When hydroxylated bixbyite In2O3(111), with 3.4 bridging OH per nm² is calculated with HSE06//r²SCAN+rVV10 (remark: a thin slab's edges, which may be those of its other face), the valence band edge position vs. vacuum is -6.43 eV and the conduction band edge energy on the absolute vacuum scale is -3.70 eV.
We ran DFT-PBEsol on adsorbed atomic S on the (111) surface of Pt [Fm-3m] (unreconstructed, with the B step (close-packed, with a triangular microfacet), on the vicinal (332) surface with terraces 12.8 Å wide, one S per 8.3 Å of step, with S at the step, in an hcp hollow, bonded to 1 Pt of the step's edge and 2 Pt of the terrace) (remark: not checked against measurements; on a coarse k-mesh; may be a saddle) and found that its relative energy ΔE with respect to the preferred site at the step is 0.27 eV.
When wurtzite-type AlN with strontium substituted on 4.17% and zirconium on 4.17% of the cation sites (stress-free, Al44Sr2Zr2N48 SQS supercell, one configuration) is calculated with r²SCAN+rVV10, the static relative permittivity εr normal to c at constant strain is 8.54 and the static dielectric tensor component ε33 at fixed strain is 11.06.
When Cu/Cu(100), single adatom at a close-packed step with alternating Cu and Ti edge atoms is calculated with RPBE (remark: the same calculation in r2SCAN+rVV10 missed its lab check on metal adatoms; the added element's arrangement is assumed), the adsorption energy at the base of the step, with respect to an isolated atom (negative means binding) is -2.987 eV.